Simulation summary

formula & symmetry & system & theory & remark & result \\
\hline
HfZr$_4$Ag & P4/mmm, no. 123 & - & PBEsol & - & cell volume per atom 21.1 Å3/atom \\
SrCa$_5$O$_6$ & C2/m, no. 12 & (001) in-plane biaxial strain of -1% & PBEsol & - & energy difference ΔE with respect to the unstrained lattice 2.074 meV per atom; mean in-plane stress σ$_∥$ (positive = tensile) -2.391 GPa \\
Ba$_4$SbP & Cmcm, no. 63 & - & HSE06 & doubtful & density of states within about 0.4 eV of the Fermi energy 0.392 states/eV per atom \\
Cs$_2$K$_2$Mg$_4$SbP$_3$ & I4mm, no. 107 & - & PET-OMat-S (machine-learned potential) & without LO-TO splitting & highest Γ-point phonon frequency 327 cm⁻¹ \\
PdAuNiSn2 & P3m1 & - & WC & - & density of states within about 0.2 eV of the Fermi energy 0.415 states/eV per atom \\
Ta$_3$Ni & Pm$\bar{3}$n, no. 223 & - & PET-OMat-S (machine-learned potential) & without LO-TO splitting & highest Γ-point phonon frequency 259 cm⁻¹ \\
V$_{10}$InGa & C2/m, no. 12 & (100) in-plane biaxial strain of -1% & PET-OMAD-S (machine-learned potential) & - & lowest optical phonon frequency at Γ (imaginary shown as negative) 81.41 cm⁻¹ \\
TaRu$_3$Al$_2$ & Cmmm, no. 65 & - & rev-vdW-DF2 & - & density of states within about 0.2 eV of the Fermi energy 0.346 states/eV per atom \\